Calculated properties

PBEsol gives rutile TiO2 with 2 Y for Ti and 1 Mo for Ti in 8 formula units (lowest arrangement found, stress-free, space group Imm2, the ideal rutile cell's axes a ≤ b) (remark: not checked against measurements) a lattice constant a of 4.756 Å, a unit-cell dimension b of 4.756 Å, a lattice parameter c of 3.163 Å, a cell volume per formula unit of 35.65 Å³ and a largest absolute difference between a cell angle and 90° of 4.9 deg.